Computed values

TlCuS in P4/nmm, no. 129 by rVV10 => isotropic shear modulus μ (Hill approximation) 8.92 GPa, aggregate Young's modulus Y (VRH) 24.66 GPa, C11 62.33 GPa, C12 18.66 GPa, C13 31.09 GPa, C33 36.15 GPa
Zr₂CSn in R3̄m, no. 166 by DFT (r2SCAN) => volume 18.2 Å^3/atom
magnesium tin nitride (MgSnN₂) in I4̄2d, no. 122, -2% [100] uniaxial strain by DFT-PBEsol => volume 13.9 Å^3/atom
LaPdAs in Cmcm by PET-OMat-S (machine-learned potential) => ΔEf -1.25 eV/atom
PbMgSnTe₃ in Imm2, no. 44 by DFT-PBEsol => volume 30.3 Å^3/atom
magnesium hexafluorostannate (MgSnF₆) in P312, no. 149 by r2SCAN+D3(BJ) (remark: without LO-TO splitting) => highest phonon wavenumber at q = 0 (without LO–TO splitting) 608 cm⁻¹
RbO₂Cl in Cmcm, no. 63, sheared by +3.6% between the [001] and [100] axes by hybrid DFT (HSE06) => calculated smallest valence-to-conduction band gap at the same k-point 4.806 eV
BaLa₂TiO₆ in R3, no. 146 by DFT-PBEsol => lowest zone-center optical phonon frequency (negative if imaginary) 79.73 cm⁻¹, average high-frequency dielectric constant 4.913, n∞ (orientational average) 2.216, refractive index difference ne − no -0.098
ZrPtSn in F-43m, -3% uniaxial strain along [001] by PET-OMAD-S (machine-learned potential) => volume 20.9 Å^3/atom
Na₂InScSeS₃ in Pm, no. 6 by AM05 => electron effective mass 0.40 m₀
VO2 in Fm-3m by DFT-PBEsol (remark: without LO-TO splitting) => highest phonon wavenumber at q = 0 (without LO–TO splitting) 565 cm⁻¹; vs expt.: VO2 (low-temperature phase, P21/c): highest zone-centre phonon = 710 cm⁻¹ (infrared-active, E perpendicular to a_m, infrared spectroscopy)
BaScLiSSe2 in Cmcm, +1% biaxial strain in the (100) plane by DFT (r2SCAN) => volume 23.9 Å^3/atom